PBE gives ordered ZnSe0.5S0.25Te0.25 (Pmm2) a heat of formation of -0.65 eV atom⁻¹.
PBE predicts that the point defect Sb_Te in antifluorite K2Te (1 out of 8) (remark: doubtful) has an energy of substitution of 2.56 eV.
SevenNet-l3i5 (machine-learned potential) gives Ta9FeCoS6 (P-6) a heat of formation of -0.76 eV atom⁻¹.
r2SCAN+D3(BJ) gives 4H-Cu a density of electronic states g(E) within roughly 0.4 eV on either side of the Fermi level of 0.289 states/eV per atom.
r2SCAN gives AuZr2 (I4/mmm) (remark: doubtful: the average over energy may be far from the value at the Fermi level itself, and can even change the other way) a density of electronic states g(E) within roughly 0.4 eV on either side of the Fermi level of 0.585 states/eV per atom.
HSE06@PBE predicts that HfMgO3 (R3c) has a computed VBM–CBM gap of 6.86 eV.
LDA gives the (100) surface of Pd3Ag (I4/mmm) (7.8 Å film) (remark: doubtful) a density of electronic states g(E) within roughly 0.2 eV on either side of the Fermi level of 1.257 states/eV per atom.
SCAN predicts that N substituting for O (site 1 of 10) in Ta3SbO10 (Pm) (10% N) has a total magnetization of the cell of 1 Bohr magnetons and a largest local magnetic moment (spin contribution) of 0.664 Bohr magnetons.
PBEsol predicts that GeSi5 (C2/m) has a volume per atom of 20.5 Å³/atom.
PBEsol gives the (001) facet of PbHgBa (C2/m) (18.3 Å thick layer) an electron work function of 2.85 eV.
PBEsol gives the (10-10) facet of wurtzite Si0.5Ge0.5 (P6_3mc) (film thickness: 6.8 Å, termination: H) an EA of 3.56 eV.
HSE06@PBE gives scheelite-type WPbO4 a computed VBM–CBM gap of 4.12 eV. In the lab, WPbO4 (I41/a) shows a band gap of 3.9 eV (scheelite).
HSE06@PBE gives the (010) facet of ZrGeO4 (Cmmm) (16.7 Å thick layer) an EA of 5.62 eV.
rSCAN gives the (11-20) facet of In2CS (R3m) (7.6 Å thick layer) an EA of 4.34 eV.
PBE predicts that the point defect Fe_Ga (site 1 of 5) in AlGa5PAs5 (Pm) (1 out of 10) (remark: doubtful: the moment doesn't fit the electron count, so bands are partly filled on this k-mesh) has a total magnetization of the cell of 3.147 Bohr magnetons and a largest local magnetic moment (spin contribution) of 2.706 Bohr magnetons.
BLYP predicts that the neutral point defect As_Sb (site 2 of 2) in In3As2Sb (P1) (24-atom cell, μi = μi(pure element)) (remark: doubtful: it includes the strain energy of another functional's geometry) has a ΔEf of -0.64 eV.
PBE gives B substituting for Ge in BaGeF6 (R-3m) (under +1.6% of biaxial strain in the (0001) plane, 1 in 4) a length of lattice vector c of 7.201 Å, a ⟨d⟩ from the doped site to its 6 NNs of 1.914 Å and a relative change in volume per atom of 0.333 %.
PBE+D3 gives the neutral point defect V_Si in PbSiC2 (P-4m2) (32-atom cell, μi = μi(pure element)) a ΔEf of 7.29 eV.
PET-MAD-S 1.6+D3(BJ) (machine-learned potential) gives GaBAl10N12 (P1) a B0 of 210 GPa.
LDA predicts that the point defect In_Zn (site 4 of 4) in Zn3S2Se (R3) (1 out of 12) (remark: doubtful: it includes the strain energy of another functional's geometry) has an energy of substitution of 1.62 eV.
PBE predicts that GaNiFe2N (P4/mmm) (remark: doubtful) has an enthalpy of mixing ΔH_mix from the Pm-3m end members Fe3GaN and Ni3GaN of -25.37 meV per atom.
PBE gives ordered In0.6Al0.4As0.2Sb0.8 (Cm) a lattice constant a of 14.96 Å, a lattice parameter b of 4.506 Å, a length of lattice vector c of 11.04 Å, a ρ of 4.938 g/cm^3, an average nearest-neighbor distance ⟨dNN⟩ of 2.688 Å and a lattice angle β of the conventional cell of 119.8 deg.
MACE-MPA-0 (machine-learned potential) gives ordered Ta1.5Nb0.5O5 (Pm) (remark: doubtful: it relaxed to a cell whose proportions differ from the given one's by over 8%) an isotropic shear modulus μ (Hill approximation) of 24.29 GPa, a polycrystalline Young's modulus (Hill) of 60.45 GPa and an enthalpy of mixing ΔH_mix from the Pbam end members Ta2O5 and Nb2O5 of -0.355 meV per atom.
r2SCAN predicts that ordered W0.5Mo0.5C (P-3m1) has a density of electronic states g(E) within roughly 0.4 eV on either side of the Fermi level of 0.288 states/eV per atom.
MACE-MPA-0 (machine-learned potential) gives FeMnB2 (Pmc2_1) a heat of formation of -0.46 eV atom⁻¹.
LDA gives an atomically thin sheet of AuSbS2 (P4mm) (3-layer stack) a density of electronic states g(E) within roughly 0.2 eV on either side of the Fermi level of 0.231 states/eV per atom.
PBE+D3 gives an atomically thin sheet of GeSSe (P2/m) (2-layer stack) (remark: doubtful) a density of electronic states g(E) within roughly 0.2 eV on either side of the Fermi level of 0.107 states/eV per atom.
LDA gives an atomically thin sheet of Pb4AgO4Cl (P4/n) (2-layer stack) a VBM depth below vacuum of 5.64 eV.
LDA gives the (10-10) facet of Al3Ni2Ti (P-3m1) (7.2 Å thick layer) a density of electronic states g(E) within roughly 0.2 eV on either side of the Fermi level of 0.876 states/eV per atom.
HSE06@PBE predicts that ZnCaMgO3 (P3m1) has a computed maximum gap around the Fermi energy of 3.529 eV and a computed E_gap (HOMO-LUMO) of 3.529 eV.
WC predicts that the (11-20) facet of Al2InAs3 (P3m1) (8.2 Å thick layer) has an EA of 3.94 eV.
PBE predicts that CrGeTe2 (Pnnm) has a density of electronic states g(E) within roughly 0.2 eV on either side of the Fermi level of 0.274 states/eV per atom, a degree of spin polarisation around EF of 93.88 % and a largest local magnetic moment (spin contribution) of 3.662 Bohr magnetons.